DFT results

With r2SCAN, we obtain for Hf2Nb5Tc (space group Pmm2, no. 25) a mass per unit volume of 10.41 g/cm^3, a formation energy with respect to competing phases of 34 meV atom⁻¹, an atomization energy per atom of 6.51 eV/atom and an electronic DOS g(E_F) of 1.06 per eV per atom.

With PBEsol, we obtain for Au3Si4P4H (space group R3m) a calculated energy gap of 1.09 eV.

Calculations on ordered MnGe0.25Si0.75 (space group P2_1, no. 4) with r2SCAN, with independent particles yield a film extinction coefficient at 193 nm of 2.75, a film refractive index at 193 nm of 2.73 and a thickness giving an optical density (OD) of 3 at a wavelength of 193 nm of 37 nm.

Calculations on Pb4Cu2Se4S (space group Cm) (no spin) with r2SCAN yield an atomic volume of 25.8 Å³ per atom.